DFT results

vdW-DF predicts that Pd8NbHf3 (Immm) (remark: doubtful: it includes the strain energy of another functional's geometry) has an E_form of -0.65 eV/atom.
DFT-r2SCAN gives rhombohedral Al4C3 (-1% uniaxial strain along [1-100]) a unit-cell parameter c of 24.95 Å, a mass density of 3.005 g/cm^3, an average nearest-neighbor distance ⟨dNN⟩ of 1.956 Å, a minimum first-shell distance around C of 1.914 Å, a maximum first-shell bond length around carbon of 2.170 Å and an average lateral strain of 0.216 %. In experiments on unstrained Al4C3 (D7_1 type, R-3m), a = 3.33, c = 24.98 Å. In experiments on unstrained Al4C3 (hexagonal, R-3m), the density is 2.95 g/cm³ (298 K).